DFT results

[DFT (PBEsol)] Hf2Zr2WC5 (P6_3/mmc, #194), dilute-limit Cu incorporation: solution energy of Cu = 2.46 eV, enthalpy of solution of Cu at saturation = 2.46 eV, lattice volume change per dissolved copper atom = 10.5 Å3, heat of solution at saturation minus that from the element = 0.00 eV